mTASK run on tetragonal CsCuBr₂ (#129) finished: me* = 0.46 m0